First-principles data

Crystal, Symmetry, Functional, Total magnetic moment per atom [μ_B/atom]
Al₂RuO₆, #136, DFT-r2SCAN, 0.22